Simulation summary

At the rev-vdW-DF2 level, the loss of F from Al(CH<sub>3</sub>CH(CH<sub>2</sub>)CH<sub>3</sub>)2F* to form Al(CH<sub>3</sub>CH(CH<sub>2</sub>)CH<sub>3</sub>)2* + F* on the RhAl(110) facet with a mixed aluminum–rhodium top layer (remark: this method puts whole depositions too far uphill) shows an energy of reaction with all species adsorbed separately of 0.61 eV. At the rev-vdW-DF2//r2SCAN+rVV10 level, the reaction OH* + APTES → C9H22NO3Si* + H2O (APTES = (3-aminopropyl)triethoxysilane) on OH-terminated amorphous Al<sub>2</sub>O<sub>3</sub> (7.2 OH nm⁻²) (1.11 nm² of surface per supercell) (remark: not checked against measurements; one patch of a glass that a learned potential made; the slab has a lower form) shows a reaction energy from the separated reactants to the adsorbed products of -1.32 eV, a reaction energy from the separated reactants to the separated products of -0.40 eV and an energy of desorption of the volatile product of 0.92 eV. According to optB88-vdW//rev-vdW-DF2, the reaction NbF5* + SiCl3* → NbF4* + SiCl3F* on Si-terminated NbSi2(10-12) (remark: this method puts whole depositions too far uphill) has an energy of reaction with all species adsorbed separately of -0.27 eV. At the optB88-vdW//rev-vdW-DF2 level, the reaction Ru(cyclo[CCHCHCHCH])* → Ru* + cyclo[CCHCHCHCH]* on Ru/Si-terminated CsCl-type RuSi(110) (remark: this method puts whole depositions too far uphill) shows an energy of reaction with all species adsorbed separately of 1.15 eV. According to RPBE//rev-vdW-DF2, the reaction AlH2(Me-amd)* → AlH(Me-amd)* + H* on Rh(111) (Me-amd: N,N'-dimethylacetamidinate) (remark: this method puts whole depositions too far uphill; a bond is so stretched that an adsorbate may be little more than its pieces) has an energy of reaction with all species adsorbed separately of -0.06 eV. At the RPBE//rev-vdW-DF2 level, the reaction MoI2* → MoI* + I* on Mo(110) precovered with 6.2 O per nm² (1.12 nm² cell) (remark: this method puts whole depositions too far uphill; the layer rearranges into a higher form than its reference, and a lower one may exist) shows an energy of reaction with all species adsorbed separately of 0.45 eV. At the rev-vdW-DF2 level, the reaction Si3H8* → SiH3SiH2* + SiH3* on Si-terminated C54-TiSi2(111) precovered with 8.8 Br per nm² (slab area 1.36 × 10⁻¹⁴ cm² per cell) (remark: not checked against measurements; the surface itself rearranges; the layer rearranges into a lower form than its reference; it may split as it lands; the layer rearranges into a higher form than its reference, and a lower one may exist; an adsorbed state may be short-lived; the layer has a lower arrangement that the search missed; the search may have missed a lower arrangement of the layer; may include a further rebuilding of the surface; the layer is metastable) shows an energy of reaction with all species adsorbed separately of 0.83 eV. At the r2SCAN+rVV10 level, the reaction Hf(OiPr)4 → Hf(OiPr)3* + OiPr* (Hf(OiPr)4 = tetraisopropoxohafnium) at a full inhibitor layer of acetylacetone (enol) (bound by Hacac → C5H7O2* + ½ H2; 2.7 per nm²) on clean (110) surface of tungsten (1.48 nm² of surface per supercell) (remark: not checked against measurements) shows a reaction energy from the separated reactants to the adsorbed products of 1.03 eV.